{"compound": "tetragonal NbW₂Au₃", "space_group": "P4/mmm", "method": "PET-OMat-S (machine-learned potential)", "remark": "without LO-TO splitting", "highest zone-center phonon frequency [cm⁻¹]": 179}
{"compound": "tetragonal YNi₂Si₂", "space_group": "I4/mmm", "system": "(110) plane strained biaxially by +1%", "method": "PET-OMAD-S (machine-learned potential)", "lowest optical phonon at the zone centre (negative if imaginary) [cm⁻¹]": 131.1}
{"compound": "SrPdCuGe2", "space_group": "I-4m2", "system": "at 12 GPa", "method": "SG4", "density of states within about 0.2 eV of the Fermi level [states/eV per atom]": 0.455}
{"compound": "monoclinic Na₂Ag₂ThS₄", "space_group": "C2/m", "method": "r²SCAN", "mean electron effective mass [electron masses]": 0.35}
{"compound": "orthorhombic NbWTa₂Si₄", "space_group": "Pmm2", "method": "HISS", "density of states within about 0.2 eV of the Fermi level [states/eV per atom]": 0.319}
{"compound": "trigonal In₆P₄AsSb", "space_group": "P3m1", "method": "HISS", "calculated smallest direct gap [eV]": 0.458, "hole mass (harmonic mean over directions) [m_e]": 0.198}
{"compound": "trigonal Ga₂AlN₂P", "space_group": "P3m1", "method": "GGA-PBEsol", "remark": "without LO-TO splitting", "highest zone-center phonon frequency [cm⁻¹]": 698}
{"compound": "Ni6GeAs", "space_group": "P4/mmm", "method": "PET-OMat-S (machine-learned potential)", "elastic constant C44 [GPa]": 88.02, "Poisson's ratio (Hill average)": 0.313, "longitudinal speed of sound in a polycrystal [km/s]": 5.611, "transverse speed of sound in a polycrystal [km/s]": 2.927, "elastic Debye temperature [K]": 432.9}